Simulation summary

With TASK, we obtain for neutral V_O (site 2 of 5) in monoclinic ULiBO5 in P2_1/c (supercell of 32 atoms) a M_tot per cell of 2 μB and a maximum spin magnetic moment on a single atom of 1.560 μB.

Calculations on Cr substituting for Co in UCoO4 in Imma (1 in 4) with DFT (r2SCAN) yield a M_tot per cell of 13 μB and a maximum spin magnetic moment on a single atom of 2.490 μB.

Calculations on Cr_Cu in chalcopyrite AlCuS2 in I-42d (substitution level 1/10) with DFT-LDA yield a M_tot per cell of 5 μB and a maximum spin magnetic moment on a single atom of 4.498 μB.

Calculations on P_Se (site 1 of 3) in orthorhombic ordered Cd0.25Hg0.75Se in Pmn2_1 (substitution level 1/16) with HISS (remark: doubtful) yield a M_tot per cell of 1 μB.